DFT results

RuMo3 (No. 11) by DFT (r2SCAN) → density 10.52 g/cm³, mean distance to the nearest neighbour 2.649 Å, lattice constant a 5.433 Å, lattice constant b 2.745 Å, lattice constant c 8.235 Å, β of the conventional cell 90.90 °
WNb2MoAs4 (Pmm2) by DFT-PBEsol → theoretical band gap 0.00 eV
Li2MgI4 (No. 74) by hybrid DFT (HSE06) → theoretical band gap 3.28 eV
DyFe8Cd3 (No. 160) by DFT-PBE → formation energy 0.13 eV/atom
Ti4CrFe3 (No. 123) by r2SCAN-L (remark: doubtful: it includes the strain energy of another functional's geometry) → formation energy -0.24 eV/atom
AlB2-type magnesium diboride by MGGAC → density of states within about 0.2 eV of the Fermi level 0.210 states/eV per atom, mean Fermi velocity 8.618 10⁵ m/s
C12H10Cl2ZnN2O4 (No. 2) by SevenNet-l3i5+D3(BJ) (machine-learned potential) → formation energy -0.45 eV/atom
Zn2Co (No. 12) by PET-OMat-S (machine-learned potential) → volume 12.9 Å³/atom
thortveitite-type manganese pyroarsenate, collinear AFM, moments changing sign from one (001) plane to the next by hybrid DFT (HSE06) → largest spin moment on one atom 4.606 μB
BaZn2As2 (P-3m1) by optB88-vdW → median energy of the optical transitions 2.759 eV
Hf4Ni4BiSb3 (No. 25) by rVV10 → volume 21.9 Å³/atom
Ti2ZrC (No. 194) by hybrid DFT (HSE06) → volume 15.5 Å³/atom
Dy2O2Se (No. 164) by SevenNet-l3i5 (machine-learned potential) → volume 17.5 Å³/atom
NdNiAl2 (Cmcm), -1% uniaxial strain along [001] by DFT (r2SCAN) → magnetic moment 0.89 μB/atom
MnSnS4 (P2/m), spins alternating (001) planes by rev-vdW-DF2 → largest spin moment on one atom 2.834 μB, energy relative to the ferromagnetic start 18.64 meV per Mn atom
BeHg3S4 (No. 215) by BLYP (remark: without LO-TO splitting) → highest zone-center phonon 406 cm-1